DFT results

r²SCAN run on Al2BiLaO6 in #121, +1.2% isotropic strain within the (001) plane finished: theoretical minimum direct band gap = 3.033 eV
PBE run on Ge2N2O in #36, -3% isotropic strain within the (010) plane finished: theoretical minimum direct band gap = 2.987 eV